Calculated properties

HSE06 predicts that an As_Se center in ZnSe (zinc selenide) (remark: further charges may be stable) has a zero-phonon energy for electron capture at a centre of charge 0 of 1.77 eV, a relaxation energy for electron capture in charge state 0 of 0.38 eV, an average phonon energy for electron capture in charge state 0 of 25 meV, a Huang–Rhys factor (lower bound) for electron capture in the 0 charge state of 15.2, a classical NMP barrier (e⁻ capture, initial charge state 0) of 1.28 eV and a photoluminescence peak energy for radiative recombination of a conduction-band electron with the defect in charge state 0 of 1.39 eV. r²SCAN with HSE06 band edges gives an O_i center in berlinite (aluminum phosphate) (in the growth that favours it most) a formation energy ΔE_f with the Fermi level at the center of the bandgap of 3.52 eV. HSE06 predicts that an Y_i center in Y3ScO6 in Cmc21 (remark: further charges may be stable) has an E(3+/2+) - E_VBM of 4.01 eV, an E_CBM - E(3+/2+) of 1.38 eV, an E(2+/+) - E_VBM of 4.79 eV and an E_CBM - E(2+/+) of 0.60 eV. HSE06 predicts that the (010) surface of CdZn3O4 in Pmn21 (ending in CdZnO over O, from the bulk band edges) has an ionization potential (IP) of 6.52 eV.